First-principles data

## Ga1 Tl2 Zr1 in No. 139
r2SCAN results
density: 10.80 g/cm³
mean nearest-neighbour distance: 2.953 Å
lattice constant a: 4.176 Å
c: 10.04 Å
average of the 12 shortest interatomic distances from the Tl site: 3.161 Å